Simulation summary

| formula | space group | case | functional | remark | result |
|---|---|---|---|---|---|
| CuInSi2As4 | I-4 | - | r2SCAN+rVV10 | - | net magnetic moment 0.00 μB per atom |
| tetragonal Ti₄Ge₃Sb₅(100) slab | P4̄2m | - | r²SCAN | - | work function 4.53 eV |
| HfRhAs | P63mc | - | r²SCAN | - | volume 18.1 Å³ per atom |
| tetragonal Pd₂PtSe₃ | P4₂/mbc | - | HSE | - | calculated band gap 0.96 eV |
| Au3TaTe4 | P-43m | - | r2SCAN+rVV10 | - | net magnetic moment 0.00 μB per atom |
| orthorhombic LaCu₃S₃(110) slab | Pnma | - | r2SCAN+rVV10 | - | surface energy 0.79 J/m² |
| monoclinic Co₂Pt | C2/m | - | r²SCAN | - | density 13.79 g/cm³; energy above competing phases 89 meV/atom; cohesive energy 5.08 eV/atom; states at Fermi level 0.61 per eV per atom |
| trigonal Y₆Ni₂₃ | P3m1 | - | r²SCAN | the magnetic order is undecided | largest atomic moment 0.49 μB; magnetisation 0.19 T; size of the spin polarisation at Fermi level 46 %; lead of parallel spins over the best other order 1 meV per magnetic atom |
| YAgSn2 | P4/mmm | (100) surface | r²SCAN | - | surface energy 0.75 J/m² |
| Co3IrSi8 | Pm-3m | - | r²SCAN | - | volume 13.2 Å³ per atom |
| cubic Pb₃Ru₃O₁₀ | P23 | - | r²SCAN | - | density 8.54 g/cm³; energy above competing phases 54 meV/atom; cohesive energy 4.68 eV/atom; states at Fermi level 0.10 per eV per atom |
| tetragonal SmFe₂Si₂ | I4/mmm | no spin | r²SCAN | - | density 6.95 g/cm³; states at Fermi level 0.64 per eV per atom |